amorphous In-Ga-Zn oxide (In:Ga:Zn = 2:1:3), Zn atom (bonded to 5 O; 3.33 Å from the defect) at an O vacancy (charge +2; the missing O was bonded to 1 In, 1 Ga and 2 Zn; nearest metals Zn at 2.1 Å, Zn at 2.3 Å, In at 2.4 Å, Ga at 2.4 Å and Zn at 3.3 Å) / LAK on r²SCAN geometries (remark: such values missed their lab check; a learned potential made the glass) / quadrupole coupling C_Q of ⁶⁷Zn: -19.6 MHz
amorphous Ga-Zn oxide (Ga:Zn = 1:1), Zn atom (bonded to 4 O; 3.23 Å from the defect) at an O vacancy with one H 4.0 Å away (charge -1; as H on metal; the missing O was bonded to 2 Ga and 2 Zn; the metals nearest to the vacant site are Ga at 1.3 Å, Zn at 1.8 Å, Zn at 2.1 Å, Zn at 3.2 Å and Zn at 3.4 Å) / DFT (r2SCAN) (remark: such values missed their lab check; a learned potential made the glass; metals trap two of the electrons) / quadrupole coupling C_Q of ⁶⁷Zn: 20.5 MHz / field-gradient asymmetry η: 0.85
amorphous In-Zn-O with In:Zn = 1:2, Zn atom (bonded to 4 O; 2.42 Å from the defect) at interstitial H (charge -1; as H on metal; nearest metals Zn at 1.6 Å, In at 2.2 Å, Zn at 2.4 Å, In at 3.1 Å and Zn at 3.1 Å) / HSE06 on r²SCAN geometries (remark: such values missed their lab check; a learned potential made the glass; usually not the lowest form at this charge) / quadrupole coupling C_Q of ⁶⁷Zn: -18.4 MHz
amorphous Ga-Zn-O with Ga:Zn = 1:2, Zn atom (bonded to 4 O; 3.74 Å from the defect) at an O vacancy (charge 0; the missing O was bonded to 1 Ga and 2 Zn; nearest metals Ga at 1.5 Å, Zn at 1.5 Å, Zn at 2.1 Å, Ga at 3.2 Å and Zn at 3.4 Å) / LAK on r²SCAN geometries (remark: such values missed their lab check; a learned potential made the glass) / quadrupole coupling C_Q of ⁶⁷Zn: 29.3 MHz
amorphous In-Zn-O with In:Zn = 1:1, Zn atom (bonded to 5 O; 2.68 Å from the defect) at an O vacancy (charge +2; the missing O was bonded to 2 In and 2 Zn; nearest metals In at 2.4 Å, In at 2.7 Å, Zn at 2.7 Å, Zn at 2.7 Å and Zn at 2.7 Å) / LAK on r²SCAN geometries (remark: such values missed their lab check; a learned potential made the glass) / quadrupole coupling C_Q of ⁶⁷Zn: 19.2 MHz
amorphous In-Ga-Zn oxide (In:Ga:Zn = 1:3:2), Zn atom (bonded to 4 O; 3.86 Å from the defect) at an O vacancy holding one H (charge -1; as H on metal; the missing O was bonded to 2 Ga and 1 Zn; nearest metals Ga at 1.5 Å, Ga at 1.6 Å, Zn at 2.0 Å, Ga at 3.5 Å and Zn at 3.5 Å) / HSE06 on r²SCAN geometries (remark: such values missed their lab check; a learned potential made the glass; metals trap two of the electrons, and in HSE06 such forms are almost never as stable as charge +1) / quadrupole coupling C_Q of ⁶⁷Zn: 23.0 MHz
amorphous In-Zn oxide (In:Zn = 1:5), Zn atom (bonded to 4 O; 3.84 Å from the defect) at interstitial H (charge +1; as a hydroxyl; nearest metals Zn at 2.4 Å, Zn at 2.4 Å, Zn at 2.5 Å, Zn at 2.8 Å and Zn at 2.8 Å) / DFT (r2SCAN) (remark: such values missed their lab check; a learned potential made the glass) / quadrupole coupling C_Q of ⁶⁷Zn: -11.8 MHz / field-gradient asymmetry η: 0.74
amorphous In-Zn-O with In:Zn = 1:3, Zn atom (bonded to 4 O at 1.94 to 2.03 Å), undefected host, quenched structure no. 7 / LAK on r²SCAN geometries (remark: such values missed their lab check; a learned potential made the glass) / quadrupole coupling C_Q of ⁶⁷Zn: -11.0 MHz
amorphous Ga-Zn-O with Ga:Zn = 1:5, Zn atom (with a share of the trapped electrons; neighbours O at 1.95, 1.99 and 1.99 Å; nearest metal Zn at 2.38 Å; 2.07 Å from the defect) at an O vacancy (charge 0; the missing O was bonded to 5 Zn; nearest metals Zn at 1.9 Å, Zn at 2.0 Å, Zn at 2.1 Å, Zn at 2.4 Å and Zn at 2.6 Å) / DFT (r2SCAN) (remark: such values missed their lab check; a learned potential made the glass) / quadrupole coupling C_Q of ⁶⁷Zn: -14.6 MHz / field-gradient asymmetry η: 0.75
amorphous indium gallium zinc oxide with an atomic ratio of In:Ga:Zn = 1:1:2, Zn atom (bonded to 4 O; 3.46 Å from the defect) at an O vacancy holding one H (charge +1; as H on metal; the missing O was bonded to 2 Ga and 1 Zn; nearest metals Ga at 1.7 Å, Zn at 2.1 Å, Ga at 2.4 Å, Zn at 3.5 Å and Zn at 3.6 Å) / LAK on r²SCAN geometries (remark: such values missed their lab check; a learned potential made the glass) / quadrupole coupling C_Q of ⁶⁷Zn: -11.7 MHz
amorphous indium gallium zinc oxide with an atomic ratio of In:Ga:Zn = 5:1:6, Zn atom (neighbours O at 1.90, 1.94 and 1.99 Å; H at 1.81 Å; nearest metal Zn at 2.88 Å; 1.74 Å from the defect) at an O vacancy holding one H (charge +1; as H on metal; the missing O was bonded to 2 In and 2 Zn; nearest metals Zn at 1.7 Å, In at 2.0 Å, In at 2.6 Å, Zn at 2.8 Å and Zn at 3.0 Å) / DFT (r2SCAN) (remark: such values missed their lab check; a learned potential made the glass) / quadrupole coupling C_Q of ⁶⁷Zn: 25.6 MHz / field-gradient asymmetry η: 0.22
amorphous indium gallium zinc oxide with an atomic ratio of In:Ga:Zn = 1:3:6, Zn atom (bonded to 4 O at 1.91 to 2.33 Å), undefected host, quenched structure no. 7 / LAK on r²SCAN geometries (remark: such values missed their lab check; a learned potential made the glass) / quadrupole coupling C_Q of ⁶⁷Zn: 33.7 MHz
amorphous Ga-Zn-O with Ga:Zn = 2:1, Zn atom (bonded to 4 O; 3.47 Å from the defect) at an O vacancy holding one H (charge +1; as H on metal; the missing O was bonded to 2 Ga and 1 Zn; nearest metals Ga at 1.9 Å, Zn at 2.0 Å, Ga at 2.5 Å, Ga at 2.5 Å and Zn at 3.5 Å) / HSE06 on r²SCAN geometries (remark: such values missed their lab check; a learned potential made the glass; includes a lasting rearrangement of the glass) / quadrupole coupling C_Q of ⁶⁷Zn: -23.2 MHz
amorphous In-Ga-Zn oxide (In:Ga:Zn = 1:4:1), Zn atom (bonded to 5 O; to 4 O without the defect; 2.47 Å from the defect) at interstitial H (charge -1; as a hydroxyl; nearest metals Ga at 2.5 Å, Zn at 2.5 Å, Ga at 2.5 Å, Ga at 2.5 Å and Ga at 2.7 Å) / LAK on r²SCAN geometries (remark: such values missed their lab check; a learned potential made the glass; metals trap two of the electrons, and in HSE06 such forms are almost never as stable as charge +1; includes a lasting rearrangement of the glass) / quadrupole coupling C_Q of ⁶⁷Zn: -15.2 MHz
amorphous indium gallium zinc oxide with an atomic ratio of In:Ga:Zn = 3:1:1, Zn atom (with a share of the trapped electrons; neighbours O at 1.96 and 2.06 Å; nearest metal Zn at 2.51 Å; 1.87 Å from the defect) at an O vacancy with one H 2.1 Å away (charge -1; as H on metal; the missing O was bonded to 1 In and 3 Zn; the metals nearest to the vacant site are Zn at 1.6 Å, Zn at 1.9 Å, In at 2.0 Å, Zn at 2.7 Å and Zn at 3.3 Å) / HSE06 on r²SCAN geometries (remark: such values missed their lab check; a learned potential made the glass; it may ionize in a larger cell; metals trap two of the electrons, and in HSE06 such forms are almost never as stable as charge +1) / quadrupole coupling C_Q of ⁶⁷Zn: 37.9 MHz / field-gradient asymmetry η: 0.59